DFT results

compound; case; functional; remark; result
amorphous InGaZnO4; "In atom (bonded to 6 O; 3.95 Å from the defect) at an O vacancy (charge +2; the missing O was bonded to 1 In, 1 Ga and 1 Zn; nearest metals In at 2.1 Å, Zn at 2.2 Å, Ga at 2.4 Å, Zn at 2.9 Å and Zn at 3.0 Å)"; DFT-r2SCAN; "such values missed their lab check, which had only other elements; a learned potential made the glass"; "¹¹⁵In quadrupole coupling C_Q (eQV_zz/h) 314 MHz; EFG tensor asymmetry 0.18"
one Y atom on free-standing monolayer 1H-TaS2 with one Ta vacancy; -; RPBE on rev-vdW-DF2 geometries; "not checked against measurements; a trap on the path costs more to leave; leaving the opening costs more"; activation energy for penetration of the sheet from the site where it lands 0.10 eV
the aqueous conversion of [La(C5H7O2)(H2O)7]²⁺ (tricapped trigonal prismatic, singlet, ligand bound by 2 carbonyl O) to [La(C5H7O2)(H2O)6]²⁺ (square antiprismatic, singlet, ligand bound by 2 carbonyl O); "balanced by liquid water; ligand, in any protonation state: acetylacetonate"; PBE0-D3(BJ)/SMD//B3LYP-D4 with no outer waters; not checked against measurements; standard free energy change ΔG° at 25 °C -4.0 kJ/mol
bare AlN(10-10) surface; "etch step (*Cl)2(*N)AlCl → the surface without it + AlCl3(g) (AlCl3 leaving; once the site has reacted with 3 Cl2), A = 0.93 nm² per surface cell"; ωB97M-V//r2SCAN+rVV10; not checked against measurements; E_rxn to the isolated products 2.61 eV
low quartz (SiO2); V_O-Hf_Si complex, net magnetization 0 μB (q = +2), 1 μB (q = +1), metastable geometry for q = +2; DFT-r2SCAN; "a lower electronic state was found; one charge is never the lowest (negative U); one vibration describes it poorly; such values missed their lab check"; "SHR in charge state +2, from the geometry of charge state +1 72; effective phonon energy ħΩ in charge state +2, along the +2/+1 configuration coordinate 44 meV; SHR in charge state +1, from the geometry of charge state +2 62; effective phonon energy ħΩ in charge state +1, along the +2/+1 configuration coordinate 26 meV; PL FWHM (0 K, electron capture, initial charge +2) 0.49 eV"
Ni interstitial inside the layer of free-standing monolayer 1T-SnS2; -; r2SCAN+rVV10; "the same atoms are lower as another defect; a charge between them is left out, and may be lower; such values missed their lab check"; "charge-state transition level (+2/0) referenced to the VBM 0.32 eV; charge-state transition level (+2/0) under the CBM 1.63 eV; absolute (+2/0) transition level (vacuum level = 0) -6.79 eV"
monoclinic HfO2, space group P21/c, with Y on 12.5% and Nb on 12.5% of cation sites; zero external stress, random alloy modelled by one Hf24Y4Nb4O64 SQS; DFT-PBEsol; not checked against measurements; total energy relative to the ferroelectric orthorhombic phase (Pca21) -41.0 meV per formula unit
EtOH adsorbed on bare Cu2O(111); molecular adsorption, coverage 0.81 nm⁻²; r2SCAN+rVV10; -; "shortest adsorbate–surface O–Cu distance 1.92 Å; minimum H···O distance of the O–H···O hydrogen bonds donated by the adsorbate 1.87 Å; largest-magnitude change in C-O bond length on adsorption (signed) 0.029 Å; largest-magnitude change in O-H bond length on adsorption (signed) 0.026 Å"